Computed values

With DFT-PBEsol, we obtain for Lu2ScAlO6 (space group C2/m) a bulk elastic modulus of 183 GPa. With MS1, we obtain for In4Al3P2As5 (space group R3m, #160) (remark: doubtful: it includes the strain energy of another functional's geometry) a heat of formation of -0.39 eV per atom. Calculations on InSiO3 (space group P-31m) with DFT (LDA) yield an average electron effective mass of 0.31 m0. With DFT-r2SCAN, we obtain for MgZnSe2 (space group P3m1, #156) (uniaxial strain ∥ [0001]: +1.5%) an average electron effective mass of 0.16 m0. With r2SCAN+SOC, we obtain for TaCu6Al5 (space group Cmmm) a volume per atom of 13.4 Å³ per atom. Calculations on TiNiCo2 (space group P4/mmm, #123) with mBEEF (remark: doubtful) yield a heat of formation of -0.39 eV per atom. With r2SCAN+rVV10, we obtain for Ge2W2S3Se5 (space group P3m1, #156) a heat of formation of -0.32 eV per atom. With DFT-PBEsol, we obtain for InGaAl2Sb4 (space group P222, #16) a mean density of states in a window of roughly ±0.2 eV centred on E_F of 0.383 states/eV per atom. Calculations on Pd3Cu3Au2 (space group Cmmm, #65) ((001) in-plane biaxial strain of +1%) with DFT-HSE06 yield a theoretical E_gap of 0.00 eV. Calculations on BiZnPTe (space group R-3m) with r2SCAN+D3(BJ) yield a crystal density of 6.965 g/cm3, an avg. NN distance r_NN of 2.736 Å, a length of lattice vector a of 4.126 Å, a lattice constant c of 42.00 Å and an average distance from the Bi site to its 6 nearest neighbors of 3.041 Å. Calculations on MnIn2SnO6 (space group R3, #146) ((10-10) in-plane biaxial strain of -1.5%) with DFT-PBEsol yield a volume per atom of 12.1 Å³ per atom. With DFT-r2SCAN, we obtain for SrCa3Ni4 (space group P3m1, #156) a crystal density of 3.580 g/cm3, an avg. NN distance r_NN of 2.639 Å, a length of lattice vector a of 3.975 Å, a lattice constant c of 15.00 Å and an average distance from the Ni site to its 3 nearest neighbors of 2.295 Å. With DFT-PBEsol, we obtain for Hf3Ti2O10 (space group R-3m, #166) a volume per atom of 10.0 Å³ per atom. With r2SCAN+rVV10, we obtain for Au9Li2Cu (space group Cmmm, #65) (remark: doubtful: it includes the strain energy of another functional's geometry) a heat of formation of -0.18 eV per atom. Calculations on Pd3TeSSe4 (space group P3m1, #156) with DFT-r2SCAN yield a 589 nm reflectivity of 71.01 %, a n(589 nm) of 2.777, an imaginary refractive index (589 nm) of 4.904, a n(193 nm) of 1.470 and an imaginary refractive index (193 nm) of 0.931. Calculations on ScAuPd4 (space group F-43m, #216) with PBEsol+U yield a mean density of states in a window of roughly ±0.2 eV centred on E_F of 0.610 states/eV per atom.